DFT results

rhombohedral Ba$_{3}$ClF$_{5}$ (R3m), element: F, temperature: 800, vacancies: 0 by PET-MAD, by classical dynamics => log10 of F's ionic conductivity (or its upper limit) at 800 K in the perfect crystal, in dynamics under a universal potential -0.49 S/cm, activation energy of F's diffusion in the perfect crystal, in dynamics under a universal potential 0.38 eV